Calculated properties

| Formula | Symmetry | System | experiment | Functional | Remark | Surface formation energy [J m⁻²] |
|---|---|---|---|---|---|---|
| half-Heusler BiNiZr | - | (110)-oriented surface, slab thickness = 4.4 Å | - | PET-OMat-S (machine-learned potential) | - | 0.88 |
| LaSeO3F | P21/m | (010)-oriented surface, slab thickness = 3.7 Å | - | vdW-DF3-opt2 | doubtful: it includes the strain energy of another functional's geometry | 0.53 |
| HfZrAuAg | P4mm | (110) surface, 4.9 Å film | - | r2SCAN+SOC | - | 1.59 |
| lead hafnium oxide | C2/m | (110)-oriented surface, slab thickness = 7.5 Å | - | PET-MAD-S 1.6 (machine-learned potential) | - | 0.58 |
| TiV2C | Cmcm | (010) surface, 4.3 Å film | - | SevenNet-0 (machine-learned potential) | - | 2.39 |
| TiNi | P21/m | (100)-oriented surface, slab thickness = 8.4 Å | - | PBEsol | - | 2.35 |
| NbTiZr2N4 | P-6m2 | (11-20)-oriented surface, slab thickness = 4.6 Å | - | PET-MAD-S 1.6 (machine-learned potential) | - | 2.70 |
| ZnPt2ScSr | I-4m2 | (100)-oriented surface, slab thickness = 6.3 Å | - | r2SCAN+SOC | doubtful: it includes the strain energy of another functional's geometry | 1.15 |
| AlRh2Ta | P4/mmm | (110)-oriented surface, slab thickness = 10.2 Å | - | LDA | doubtful: it includes the strain energy of another functional's geometry | 2.75 |
| WTi4 | P21/m | (010)-oriented surface, slab thickness = 6.9 Å | - | r2SCAN+SOC | doubtful: it includes the strain energy of another functional's geometry | 2.18 |
| SnGeSeTe | R3m | (11-20)-oriented surface, slab thickness = 4.2 Å | - | PBEsol | - | 0.27 |
| CaRhP | P213 | (001) surface, 6.1 Å film | - | r2SCAN | - | 1.37 |
| Zr2AlSi2 | Immm | (100) surface, 5.8 Å film | - | PBEsol | - | 2.03 |
| In3PSb2 | P-3m1 | (11-20)-oriented surface, slab thickness = 4.0 Å | - | r2SCAN | doubtful: it includes the strain energy of another functional's geometry | 0.27 |
| GaCuZr | Pnma | (100)-oriented surface, slab thickness = 9.7 Å | - | PBEsol | - | 2.18 |
| TiZrMgO5 | C2/m | (100)-oriented surface, slab thickness = 10.0 Å | - | SevenNet-l3i5 (machine-learned potential) | - | 1.17 |
| Au3Mn | I4/mmm | (100)-oriented surface, slab thickness = 8.0 Å | - | r2SCAN | - | 1.20 |
| Cu2CaGeSe4 | I-42m | (100)-oriented surface, slab thickness = 15.2 Å | - | WC | doubtful: it includes the strain energy of another functional's geometry | 0.63 |
| AlCoNb | Pnma | (010)-oriented surface, slab thickness = 3.9 Å | - | PET-OMat-S (machine-learned potential) | - | 1.98 |
| AlCu3Ti2 | Cmmm | (010)-oriented surface, slab thickness = 19.0 Å | - | PET-OMat-S (machine-learned potential) | - | 1.84 |
| Ta11W | Cmmm | (010) surface, 20.8 Å film | - | r2SCAN+SOC | doubtful: it includes the strain energy of another functional's geometry | 2.60 |
| NiCu2Al | R3m | (11-20) surface, 6.5 Å film | - | LDA | doubtful: it includes the strain energy of another functional's geometry | 2.10 |
| diindium trisulfide | Imm2 | (110)-oriented surface, slab thickness = 11.2 Å | - | HISS | doubtful: it includes the strain energy of another functional's geometry | 0.42 |
| CuAgYLa | F-43m | (110)-oriented surface, slab thickness = 12.7 Å | - | PET-OMAD-S (machine-learned potential) | - | 0.81 |
| Sn2AuLi2 | I41/amd | (001)-oriented surface, slab thickness = 14.7 Å | - | PBEsol | - | 0.99 |
| ZrCo4P2 | P42/mnm | (001) surface, 7.0 Å film | - | HSE06 | doubtful: it includes the strain energy of another functional's geometry | 2.02 |
| Zn4CdS2Te3 | R3m | (11-20)-oriented surface, slab thickness = 8.3 Å | - | HISS+SOC | doubtful: it includes the strain energy of another functional's geometry | 0.28 |
| elemental tantalum | Im-3m | (001)-oriented surface, slab thickness = 14.8 Å | Ta (Im-3m): mean surface energy = 2.5 J/m² (at the melting point) | HSEsol | doubtful: it includes the strain energy of another functional's geometry | 2.74 |
| AgIrLa2 | R-3m | (11-20)-oriented surface, slab thickness = 8.4 Å | - | SevenNet-0 (machine-learned potential) | - | 0.70 |
| GaZr2Y | Cmcm | (110)-oriented surface, slab thickness = 8.3 Å | - | LDA | doubtful: it includes the strain energy of another functional's geometry | 1.70 |
| OsK2O2Cl4 | I4/mmm | (101)-oriented surface, slab thickness = 5.4 Å | - | HSE06 | - | 0.06 |
| Nb4SbSe8 | F-43m | (001)-oriented surface, slab thickness = 10.6 Å | - | HISS | doubtful: it includes the strain energy of another functional's geometry | 0.11 |